silver tantalum telluride (AgTa2Te4) in Pm by DFT-r2SCAN => enthalpy of formation -0.34 eV atom⁻¹
Ta-Ru compound Ta2Ru3 in I4/mmm by DFT-r2SCAN => enthalpy of formation -0.31 eV atom⁻¹